Calculated properties

orthorhombic Ga2BaBr5Cl (space group P212121) by r²SCAN+rVV10 → energy of formation -1.50 eV/atom
tetragonal Al2BeCaSi (space group I4mm) by r2SCAN → energy of formation -0.29 eV/atom
orthorhombic AlHg2PSe2 (space group Imm2) by HSE06 → energy of formation -0.47 eV/atom
tetragonal Bi5Hg2Li5 (space group P4/mmm) by r²SCAN+rVV10 → energy of formation -0.33 eV/atom
rhombohedral PbCsF3 (space group R3m) by r²SCAN+rVV10 → energy of formation -2.52 eV/atom
tetragonal AlCu2BSe4 (space group I-4) by HSE06 → energy of formation -0.51 eV/atom
triclinic Ga5Rh3 (space group P-1) by r²SCAN+rVV10 → energy of formation -0.64 eV/atom
orthorhombic ThAsTe2 (space group Cmcm) by r²SCAN+rVV10 → energy of formation -0.97 eV/atom
monoclinic Y2O4 (space group C2/m) by HSE06 → energy of formation -2.97 eV/atom
tetragonal Ir2Rh (space group I4/mmm) by PBE → energy of formation -0.02 eV/atom
BaY2ZnO5 (space group Pnma) by r2SCAN → energy of formation -3.16 eV/atom
palmierite-type Ba3Nb2O8 (space group R-3m) by r2SCAN → energy of formation -3.16 eV/atom
AgBiSeCl2 (space group Cmcm) by r²SCAN+rVV10 → energy of formation -0.77 eV/atom
LaCd2Al2 (space group I4/mmm) by PBEsol → energy of formation -0.30 eV/atom
hexagonal Fe2N (space group P63/mmc) by r2SCAN → energy of formation 0.01 eV/atom; vs experiment: Fe2N (ζ orthorhombic, Pbcn): formation enthalpy = -0.9 kcal/mol
monoclinic Sn2Na7I11 (space group C2/m) by r2SCAN → energy of formation -1.18 eV/atom
rhombohedral FeNi3Li4O8 (space group R-3m) by r²SCAN+U → energy of formation -1.59 eV/atom
BaBC3N3 (space group R-3c) by r2SCAN → energy of formation -0.33 eV/atom
tetragonal Al2Ga2Ba (space group I4/mmm) by r2SCAN → energy of formation -0.44 eV/atom
cubic BiLi3F6 (space group Fm-3m) by HSE06 → energy of formation -2.58 eV/atom
orthorhombic Cd3Po2S (space group Imm2) by r2SCAN → energy of formation -0.48 eV/atom
cubic Pb3BaCl8 (space group Pm-3m) by r²SCAN+rVV10 → energy of formation -1.82 eV/atom
AgTe2 (space group Pa-3) by r2SCAN → energy of formation -0.04 eV/atom
Th4Os3 (space group I-43d) by r2SCAN → energy of formation -0.30 eV/atom
monoclinic BaNa2Rb2P2 (space group P21/m) by r²SCAN+rVV10 → energy of formation -0.60 eV/atom
hexagonal HfTlS2 (space group P63/mmc) by r2SCAN → energy of formation -1.25 eV/atom
orthorhombic AuPtLi2 (space group Imm2) by r2SCAN → energy of formation -0.50 eV/atom
PrPt2B2C (space group I4/mmm) by r²SCAN+rVV10 → energy of formation -0.70 eV/atom
NaMg2Se2Cl (space group Cmc21) by r2SCAN → energy of formation -1.64 eV/atom
cubic HeCs2PdI6 (space group Fm-3m) by r²SCAN+rVV10 → energy of formation -0.83 eV/atom
tetragonal YP2O6F (space group I-42d) by r2SCAN → energy of formation -2.97 eV/atom
cubic RhMgY2 (space group Fm-3m) by r2SCAN → energy of formation -0.40 eV/atom